Simulation summary

[HSE06] ZnAl2As2Te (C222_1): calculated minimum direct band gap = 2.29 eV, calculated E_g^SOC = 2.13 eV
[HSE06] yttrium scandium carbide YSc7C6 (R3): calculated minimum direct band gap = 0.99 eV, calculated E_g^SOC = 0.99 eV